NaY(SO4)2 (P21/m): calculated and measured properties

Density
- calculated, DFT (r2SCAN): 3.32 g/cm³
- expt.: 3.311 g/cm³ (monoclinic, X-ray density, powder XRD)